Simulation summary

Na$_{3}$PuSe$_{6}$V$_{2}$ (C2/m, monoclinic) by DFT (r2SCAN) => valence band edge splitting ΔE$_{v}$ between spin channels 0.78 eV, width of the fully spin-polarized energy window above the CBM 1.59 eV
Br$_{8}$K$_{2}$NpSn (P2/m, monoclinic) by r²SCAN+U => valence band edge splitting ΔE$_{v}$ between spin channels 0.02 eV, width of the fully spin-polarized energy window above the CBM 0.86 eV
Rb2ThF7 (C2/c) by DFT (r2SCAN) => valence band edge splitting ΔE$_{v}$ between spin channels 0.01 eV, width of the fully spin-polarized energy window above the CBM 6.01 eV
NaIn2UI6 (R3) by r²SCAN+U => valence band edge splitting ΔE$_{v}$ between spin channels 0.71 eV, width of the fully spin-polarized energy window above the CBM 0.37 eV
Rb3EuSi2O7 (P63/mmc) by DFT (r2SCAN) => valence band edge splitting ΔE$_{v}$ between spin channels 0.20 eV, width of the fully spin-polarized energy window above the CBM 3.53 eV
Ba$_{3}$Na$_{2}$PaS$_{6}$ (C2/m, monoclinic) by r²SCAN+rVV10 => valence band edge splitting ΔE$_{v}$ between spin channels 2.15 eV, width of the fully spin-polarized energy window above the CBM 0.09 eV
Cs2KGdAt6 (Fm-3m) by r²SCAN+rVV10 => valence band edge splitting ΔE$_{v}$ between spin channels 0.01 eV, width of the fully spin-polarized energy window above the CBM 0.70 eV
AcNpO4 (C2/c) by r²SCAN+U => valence band edge splitting ΔE$_{v}$ between spin channels 1.04 eV, width of the fully spin-polarized energy window above the CBM 0.61 eV
Cr$_{2}$O$_{24}$P$_{6}$SbTi$_{3}$ (P1, triclinic) by r²SCAN+U => valence band edge splitting ΔE$_{v}$ between spin channels 0.01 eV, width of the fully spin-polarized energy window above the CBM 0.02 eV
BaO$_{3}$V (C222$_{1}$, orthorhombic) by r²SCAN+U => valence band edge splitting ΔE$_{v}$ between spin channels 1.49 eV, width of the fully spin-polarized energy window above the CBM 0.39 eV
U2(PO4)3 (Cc) by r²SCAN+U => valence band edge splitting ΔE$_{v}$ between spin channels 2.30 eV, width of the fully spin-polarized energy window above the CBM 0.26 eV
Ce$_{2}$Na$_{3}$NpTe$_{6}$ (C2/m, monoclinic) by r²SCAN+rVV10 => valence band edge splitting ΔE$_{v}$ between spin channels 0.88 eV, width of the fully spin-polarized energy window above the CBM 0.29 eV
Br$_{6}$KTiV (C2/c, monoclinic) by r²SCAN+U+rVV10 => valence band edge splitting ΔE$_{v}$ between spin channels 1.64 eV, width of the fully spin-polarized energy window above the CBM 0.73 eV
C$_{4}$H$_{4}$N$_{2}$O$_{10}$V$_{4}$Zn (Cmcm, orthorhombic) by r²SCAN+rVV10 => valence band edge splitting ΔE$_{v}$ between spin channels 2.01 eV, width of the fully spin-polarized energy window above the CBM 0.20 eV
Cs2AcPuS4 (P2/m) by r²SCAN+rVV10 => valence band edge splitting ΔE$_{v}$ between spin channels 1.55 eV, width of the fully spin-polarized energy window above the CBM 0.64 eV
KSrCrF6 (P-31c) by r²SCAN+U => valence band edge splitting ΔE$_{v}$ between spin channels 2.30 eV, width of the fully spin-polarized energy window above the CBM 0.85 eV